Calculated properties

In0.125Al0.875As0.375P0.625/In0.375Al0.625As0.25P0.75 on GaAs(110); HSE06 + SOC; ΔE<sub>c</sub> (In<sub>0.375</sub>Al<sub>0.625</sub>As<sub>0.25</sub>P<sub>0.75</sub> relative to In<sub>0.125</sub>Al<sub>0.875</sub>As<sub>0.375</sub>P<sub>0.625</sub>) 0.092 eV; ΔE<sub>v</sub> (In<sub>0.125</sub>Al<sub>0.875</sub>As<sub>0.375</sub>P<sub>0.625</sub> relative to In<sub>0.375</sub>Al<sub>0.625</sub>As<sub>0.25</sub>P<sub>0.75</sub>) -0.052 eV; computed band gap of In<sub>0.125</sub>Al<sub>0.875</sub>As<sub>0.375</sub>P<sub>0.625</sub> 2.012 eV; computed band gap of In<sub>0.375</sub>Al<sub>0.625</sub>As<sub>0.25</sub>P<sub>0.75</sub> 2.052 eV
Ba0.5Sr0.5ZrO3/Ba0.5Ca0.5HfO3 on Ba0.5Ca0.5HfO3(001); a dielectric-dependent hybrid + SOC (remark: this method failed a lab check: barrier for electrons); ΔE<sub>c</sub> (Ba<sub>0.5</sub>Ca<sub>0.5</sub>HfO<sub>3</sub> relative to Ba<sub>0.5</sub>Sr<sub>0.5</sub>ZrO<sub>3</sub>) 0.485 eV